- amorphous In-Zn oxide (In:Zn = 1:2), In atom (neighbours O at 2.08, 2.12, 2.18 and 2.27 Å; nearest metal Zn at 2.93 Å; 2.02 Å from the defect) with the most spin in its sphere at an O vacancy (charge +1; the missing O was bonded to 1 In and 2 Zn; nearest metals Zn at 1.9 Å, In at 2.0 Å, Zn at 2.9 Å, Zn at 3.3 Å and Zn at 3.4 Å): r2SCAN (remark: not checked against measurements; a learned potential made the glass; it may ionize in a larger cell; this method's Ga and In couplings were 30 to 70% too small in two measured radicals; the isotropic part lacks core polarization; this form is never the stable one in HSE06) isotropic ¹¹⁵In hyperfine coupling 2479 MHz, principal ¹¹⁵In hyperfine value (smallest in size) 2425 MHz, principal ¹¹⁵In hyperfine value (middle in size) 2430 MHz, principal ¹¹⁵In hyperfine value (largest in size) 2583 MHz
- the gas-phase dissociative ionization e⁻ + WCl3Br → WCl3 + Br⁺ + 2 e⁻: r2SCAN-D4//ωB97X-D3(BJ) (remark: not checked against measurements) thermochemical threshold energy at 0 K 15.24 eV
- single Li atom on Se-deficient freestanding monolayer 1T-PtSe2, with a closest pair of Se atoms removed from the top and bottom surfaces, at its adsorption site: r2SCAN+rVV10 (remark: this method missed its lab check) distance from the sheet's mid-plane 1.91 Å
- gaseous CoI, name: cobalt monoiodide: ωB97M-V//ωB97X-D3(BJ) (remark: a ground state's spin is unsure) Co 4s share of the extra electron's orbital in the relaxed anion 68 %, I 5p share of the extra electron's orbital in the relaxed anion 15 %, share of the extra electron's orbital in the relaxed anion that lies outside the free atoms' occupied shells 14 %, root-mean-square radius of the extra electron's orbital in the relaxed anion 2.3 Å
- a single N adatom on Cu(111): r2SCAN+rVV10 distance to the nearest Cu atom (at its lowest site) 1.82 Å, height above the clean surface's outermost atom (at its lowest site) 1.07 Å, Bader charge (at its lowest site) -0.96 e, magnitude of its Hirshfeld spin moment (at its lowest site) 0.00 μB, energy in the hcp hollow less that in the fcc hollow 0.118 eV
- gas-phase reaction GeMe3(vinyl) → GeHMe3 + C2H2: ωB97M-V//PBE0-D3(BJ) (remark: not checked against measurements) reaction enthalpy at 298 K 166.7 kJ/mol, Gibbs energy of reaction at 298 K and 1 bar 126 kJ/mol, Gibbs energy of reaction at 500 K and 1 bar 98 kJ/mol, Gibbs energy of reaction at 700 K and 1 bar 69 kJ/mol
- surface dissociation step CH3CH(CH2)NCH* + * → CH3CH(CH)NCH* + H* on Al/Co-terminated CoAl(110): r2SCAN+rVV10//rev-vdW-DF2 (remark: the same calculation in rev-vdW-DF2 missed its lab check; the slab's lower magnetic state isn't used) activation barrier from the adsorbed reactant 0.64 eV
- gas-phase reaction GaMe2Cl + HF → GaMe2F + HCl: ωB97M(2)//PBE0-D3(BJ) reaction enthalpy at 298 K 24.4 kJ/mol
- α-cristobalite SiO2(101) with 4.9 single silanols per nm², N atom (in Cl3H3MoN2; bonded to H, N and Mo) of the adsorbed product of the step O-MoCl4* + N2H4 → O-MoCl3(NHNH2)* + HCl (earlier: MoCl5 binds at O-H and loses Cl as HCl), coverage 0.61 per nm²: HSE06 ΔSCF on r2SCAN+rVV10 geometries (remark: its lab check passed, but had no case like this; the product may have lower forms) core-level N 1s binding energy (from the vacuum level of the adsorbate-free surface, calibrated to one measured line) 406.05 eV
- amorphous indium gallium zinc oxide with an atomic ratio of In:Ga:Zn = 2:1:2, H atom (neighbours In at 1.91 Å (which has 4 O), In at 1.93 Å (5 O); nearest O at 2.64 and 2.80 Å) at an O vacancy holding one H (charge 0; as H on metal; the missing O was bonded to 3 In and 1 Ga; nearest metals Ga at 1.8 Å, In at 2.4 Å, In at 2.5 Å, In at 2.6 Å and Ga at 3.4 Å): HSE06 on r2SCAN geometries (remark: not checked against measurements; a learned potential made the glass; it may ionize in a larger cell; this form is never the stable one in HSE06) isotropic ¹H hyperfine coupling 84 MHz, principal ¹H hyperfine value (smallest in size) 78.0 MHz, principal ¹H hyperfine value (middle in size) 80.0 MHz, principal ¹H hyperfine value (largest in size) 93.0 MHz
- F-terminated β-Ga2O3(010) (11.6 F/nm²), ligand transfer F* + AlCl(CH3)2 → CH3* + AlFCl(CH3), which hands CH3 to a top Ga atom (originally bonded to 3 F and 2 O; already with 1 CH3 in place of as many F), cell area 1.37 nm²: RPBE//r2SCAN+rVV10 (remark: not checked against measurements; includes a rearrangement after desorption; the ligand ends on another atom; the surface is metastable, as it has a lower form) desorption energy of the gaseous product -1.70 eV
- gas-phase dissociative ionization e⁻ + Ti(NHMe)4 → Ti(NHMe)3⁺ + NHMe + 2 e⁻: B2GP-PLYP-D3(BJ)//ωB97X-D3(BJ) (remark: not checked against measurements) thermochemical threshold energy at 0 K 9.26 eV
- Ir(211): cyclo[CCHCH(O)CHCHCH]* → cyclo[CCCH(O)CHCHCH]* + H*: harmonic transition-state theory on r2SCAN+rVV10//rev-vdW-DF2 (remark: the same calculation in rev-vdW-DF2 missed its lab check on barriers) log10 of the forward rate constant in s⁻¹ (200 °C) 11.0, log10 of the forward rate constant in s⁻¹ (300 °C) 11.4, log10 of the forward rate constant in s⁻¹ (400 °C) 11.7, log10 of the backward rate constant in s⁻¹ (300 °C, per site at unit coverages) 5.0
- the gas-phase dissociative electron attachment e⁻ + CHCl3 → CCl3 + H⁻: CCSD(T)//ωB97X-D3(BJ) (remark: not checked against measurements) thermochemical threshold energy at 0 K 3.25 eV
- Si(100)-(2×1):F with one F per dimer Si atom, one impact of a neutral 35 eV Ar atom, incident along the normal, on a line that passes 1.31 Å from Si 2.5 Å below the top and 0.63 Å from Si 3.9 Å below the top, slab at 0 K, depths below the host's highest atom, negative above it: r2SCAN molecular dynamics (remark: one trajectory, not a mean) kinetic energy of the slab (at 31.4 fs) 0.74 eV, kinetic energy of the slab (at 36.7 fs) 0.77 eV, kinetic energy of the slab (at 59.6 fs) 9.96 eV, kinetic energy of the slab (at 69.5 fs) 18.40 eV, kinetic energy of the slab (at 237.8 fs) 6.93 eV, kinetic energy of the slab (at 360.8 fs) 8.07 eV
- amorphous In-Zn oxide (In:Zn = 1:3), Zn atom (bonded to 4 O; 2.92 Å from the defect) at an O vacancy (charge +2; the missing O was bonded to 4 In; nearest metals In at 2.2 Å, In at 2.5 Å, In at 2.6 Å, In at 2.6 Å and Zn at 2.9 Å): LAK on r2SCAN geometries (remark: such values missed their lab check; a learned potential made the glass; the sign means little, as η is near 1) quadrupole coupling C_Q of ⁶⁷Zn -15.0 MHz
- Si2N2O (amorphous, surface groups per nm²: 1.7 NH2, 3.4 OH, 3.4 NH), etch step (*O)SiF3 + HF(g) → *OH + SiF4(g) (HF breaking the last Si-O back bond; once the site has reacted with 2 HF; the site also has a dative bond to *NH2), at the Si that starts bonded to F at 1.64, F at 1.64, F at 1.67, N at 1.75 and O at 1.77 Å, whose 1.77 Å bond breaks, 1.18 nm² cell: r2SCAN+rVV10 (remark: its edge-sharing tetrahedra may be unusually reactive; one patch of a glass that a learned potential made; one site of one small amorphous model; other bonds change too; the reference surface relaxed to a lower form; the surface is metastable, as it has a lower form) length of the new O-H bond in the product 1.00 Å
- hexagonal GaAs (space group P6_3mc), four-layer cubic inclusion on (0001), upper and lower faces combined: LDA on r2SCAN geometries (remark: not checked against measurements) fault energy -109 mJ/m²
- gas-phase reaction SiCl3N(C(CH3)(NCH3))(CH3) → SiCl3N(C(CH3)(N))(CH3) + CH3: r2SCAN+rVV10//PBE0-D3(BJ) (remark: not checked against measurements) reaction enthalpy at 298 K 328.8 kJ/mol
- w-AlN with 6.25% Si and 2.08% compensating vacancies on the cation sublattice, (0001) film, biaxial strain ε = +3%, one quasi-random cation arrangement in an Al44Si3N48 cell: r2SCAN+rVV10 volume per cation site 21.45 Å³, c/a ratio 1.529, mean internal parameter u 0.3901, mean in-plane stress (positive if tensile) 12.5 GPa
- amorphous indium gallium zinc oxide with an atomic ratio of In:Ga:Zn = 3:2:1, O atom (bonded to 2 In and 2 Ga; 3.33 Å from the defect) at an O vacancy (charge 0; the missing O was bonded to 2 In and 1 Zn; nearest metals In at 1.6 Å, In at 2.3 Å, Ga at 2.8 Å, Zn at 2.9 Å and Ga at 3.4 Å): r2SCAN (remark: such values missed their lab check; a learned potential made the glass) quadrupole coupling C_Q of ¹⁷O -3.01 MHz, field-gradient asymmetry η 0.88
- Nb–Pt pair (neutral atoms, isolated), lowest-energy state found, classical scattering from the repulsive branch, as a function of c.m. collision energy: scalar-relativistic CCSD(T) (remark: not checked against measurements) momentum-transfer cross section (at 100 eV) 4.93 Å², momentum-transfer cross section (at 300 eV) 3.33 Å², momentum-transfer cross section (at 1000 eV) 1.98 Å²
- surface dissociation step TiH(NH)F* + * → TiH(NH)* + F* on N/Ti-terminated TiN(100): harmonic transition-state theory on optB88-vdW//rev-vdW-DF2 (remark: the same calculation in rev-vdW-DF2 missed its lab check on barriers) log10 of the forward rate constant in s⁻¹ (200 °C) -6.8, log10 of the forward rate constant in s⁻¹ (300 °C) -3.4, log10 of the forward rate constant in s⁻¹ (400 °C) -1.1, log10 of the backward rate constant in s⁻¹ (300 °C, per site at unit coverages) 6.7
- low-density amorphous structure of InGaZnO4 at 4.75 grams per cubic centimetre, O atom (bonded to 2 In, 1 Ga and 1 Zn; 2.66 Å from the defect) at an O vacancy (charge +2; the missing O was bonded to 3 In and 1 Ga; nearest metals In at 2.0 Å, Ga at 2.2 Å, In at 2.4 Å, In at 2.8 Å and Zn at 3.5 Å): HSE06 on r2SCAN geometries (remark: such values missed their lab check; a learned potential made the glass) quadrupole coupling C_Q of ¹⁷O -1.80 MHz
- pristine monolayer hexagonal BN (h-BN), free-standing, with a single cesium atom on it: RPBE on r2SCAN+rVV10 geometries (remark: not checked against measurements) barrier to pass through the sheet from where it lands 12.72 eV
- bare TiN(100) versus amorphous Si3N4 with 4.3 NH2 and 4.3 NH per nm², initial uptake of bis(ethylcyclopentadienyl)ruthenium after the inhibitor dichlorodimethylsilane (100 Pa; a full layer wherever it stays), precursor at 10 Pa: transition-state theory on r2SCAN+rVV10 (no better than guessing on published processes) (remark: this method missed its lab check on sticking probabilities; first steps on ideal surfaces, not a film's selectivity; one patch of a glass that a learned potential made; the limits are for a further step that takes 1 s or no time; the slab has a lower form; this approach missed its lab check on selectivity; uptake on Si3N4 may be too high; uptake on TiN(100) may be too high) lower limit of log10 of the uptake rate on TiN(100) over that on Si3N4 (250 °C) 30.8, lower limit of log10 of the uptake rate on TiN(100) over that on Si3N4 (350 °C) 26.0, upper limit of log10 of the uptake rate on TiN(100) over that on Si3N4 (250 °C) 35.0, upper limit of log10 of the uptake rate on TiN(100) over that on Si3N4 (350 °C) 29.5
- SiF3CH3(ads) on Si-terminated t-MoSi2(112) (F precoverage = 14.5 nm⁻²), A = 1.24 nm²: rev-vdW-DF2 (remark: this method missed its lab check on clean surfaces; the surface itself rearranges; the layer rearranges into a lower form than its reference; an adsorbed state may be short-lived; may include a further rebuilding of the surface) adsorption energy (negative if bound) -0.45 eV, change in adsorption energy from the clean surface (positive if weaker) -0.14 eV
- electron-induced loss of a singly charged chlorine cation from gas-phase NbCl5(CO) leaving neutral NbCl4(CO) and 2 free electrons: B2GP-PLYP-D3(BJ)//ωB97X-D3(BJ) (remark: not checked against measurements) thermochemical threshold energy at 0 K 15.86 eV
- solid Ti2(C4H10Se2)Cl8 (C4H10Se2 has SMILES CC[Se][Se]CC), molecular lattice, space group P3121, primitive-cell Z = 3: r2SCAN+rVV10//rev-vdW-DF2 (remark: the same calculation in rev-vdW-DF2 missed its lab check on differences between like compounds) static sublimation energy (no vibrations) 138.5 kJ/mol, sublimation enthalpy at 298 K 134.3 kJ/mol
- hydroxylated m-ZrO2(-111) with 4.5 bridging OH/nm², reaction [C4H10O3P]H* + MoO2Cl2 → [C4H10O3P]MoO2Cl* + HCl at a full inhibitor layer of butylphosphonic acid (bound by BuPO3H2 + OH* → PC4H10O3* + H2O; 4.5 per nm²), 1.33 nm² supercell, gas pressure 10 Pa: transition-state theory on r2SCAN+rVV10 (remark: not checked against measurements; an unconfirmed saddle; the reference layer relaxed to a lower form; with estimated vibrations) Arrhenius activation energy of the reaction from the adsorbed state (400 °C) 0.67 eV, log10 of the prefactor of the reaction from the adsorbed state in s⁻¹ (400 °C) 12.4, log10 of the rate constant of the reaction from the adsorbed state in s⁻¹ (400 °C) 7.4, log10 of the reaction probability per collision (400 °C) -6.2
- reaction Ru(EtCp)(dmpd)* → Ru(cyclo[C(CHCH3)CHCHCHCH])(dmpd)* + H* on Ru(0001) precovered with 7.5 NH per nm², 1.59 nm² cell, dmpd: 2,4-dimethylpentadienyl: rev-vdW-DF2 (remark: this method missed its lab check on clean surfaces' barriers) activation barrier from the adsorbed reactant 0.85 eV
- MFM capacitor at V = 0 (film: Pca21 HfO2 (001), both electrodes: Au (111)), film: 8 cation layers, single domain, electrodes: FCC Au strained to film, interfaces: abrupt, polarization reference: cubic fluorite: TASK on r2SCAN+rVV10 geometries (remark: the same calculation in r2SCAN+rVV10 missed its lab check; an electrode reconstructed; includes any change in the interface's bonding) change in the electron barrier on polarization switching (pointing away from the electrode minus toward it) -0.02 eV